Calculated properties

1. In$_{2}$Cu (space group I4/mmm): DFT-PBE DOS near E$_{F}$ (about ±0.2 eV) 0.391 states/eV per atom
2. Al3SbAs2 (space group I-4m2): PET-OMat-S (machine-learned potential) elastic constant C$_{44}$ 43.77 GPa, Poisson's ratio (Voigt–Reuss–Hill average) 0.260, empirical Vickers hardness estimate 5.177 GPa, longitudinal acoustic velocity (polycrystalline average) 5.273 km s⁻¹, transverse acoustic velocity v$_{T}$ in polycrystalline form 3.003 km s⁻¹, Debye temperature from elastic constants 336.9 K